First-principles data

## first transition state in the aqueous cleavage of the Sn-O bond of Sn(OH)3-OSn(OH)2CH3 (a cluster model of a tin-oxo resist) by HF with H3O⁺, 3 further explicit waters, etchant at 1 mol/L, its parts already together, a path on which the metal first binds the new group; at this point: Sn-F forms and H transfer
B3LYP-D4/C-PCM results
distance between the central Sn and the leaving O: 2.177 Å
imaginary frequency magnitude: 67 cm-1
forming Sn–F bond distance: 3.162 Å
angle of the bond being formed to the leaving-group bond: 88 deg